Q: What does PBE0 give for Ga₄TeSeS₂ (P3m1, trigonal) (under biaxial strain of -3% in the (0001) plane)?
A: The calculated bandgap is 1.41 eV.

Q: What does PBE+D3 give for PbSnBa₂O₆ (P4/mmm, tetragonal) (at 2.5 GPa)?
A: The V/N is 15.2 Å3/atom.